{"formula": "Na2PdAs2", "sg": "Cmcm", "xc": "DFT (r2SCAN)", "E_f [eV per atom]": -0.53}
{"formula": "Ir3PtB", "sg": "P-3m1", "xc": "DFT (r2SCAN)", "E_f [eV per atom]": -0.05}
{"formula": "InAlWO6", "sg": "P312", "xc": "r²SCAN+rVV10", "E_f [eV per atom]": -2.42}
{"formula": "Nb2MoO6(SeO3)2", "sg": "C2", "xc": "HSE06+D3", "E_f [eV per atom]": -1.72}
{"formula": "EuRh6Sb4", "sg": "P-6m2", "xc": "DFT (r2SCAN)", "E_f [eV per atom]": -0.62}
{"formula": "PrPdCu4", "sg": "F-43m", "xc": "DFT (r2SCAN)", "E_f [eV per atom]": -0.28}
{"formula": "CoBe3Al2", "sg": "P4332", "xc": "DFT (r2SCAN)", "E_f [eV per atom]": -0.25}
{"formula": "pyrochlore TlTaO3", "xc": "r²SCAN+rVV10", "E_f [eV per atom]": -2.51}
{"formula": "RaBaPt", "sg": "F-43m", "xc": "r²SCAN+rVV10", "E_f [eV per atom]": -0.60}
{"formula": "AlSb", "sg": "F-43m", "xc": "r²SCAN+D4", "E_f [eV per atom]": -0.24, "experimental value": "formation enthalpy -12.44 kcal/mol (sphalerite, 298 K, extrapolated from 800 K with constant ΔCp, solid-electrolyte emf)"}
{"formula": "SrPd3O4", "sg": "Pm-3n", "xc": "r²SCAN+rVV10", "E_f [eV per atom]": -1.36}
{"formula": "ordered WSe0.5S1.5", "sg": "P-3m1", "xc": "r²SCAN+rVV10", "E_f [eV per atom]": -0.83}
{"formula": "RbLaTiO4", "sg": "Pnma", "xc": "DFT (r2SCAN)", "E_f [eV per atom]": -3.20}
{"formula": "cubic ScF3", "xc": "DFT (r2SCAN)", "E_f [eV per atom]": -4.26, "experimental value": "formation enthalpy -380 kcal/mol, or -4.12 eV/atom (298 K)"}
{"formula": "Na9(N3)Cl8", "sg": "C2/m", "xc": "DFT (r2SCAN)", "E_f [eV per atom]": -1.68}
{"formula": "1T-TiSeS", "xc": "rev-vdW-DF2", "E_f [eV per atom]": -1.28}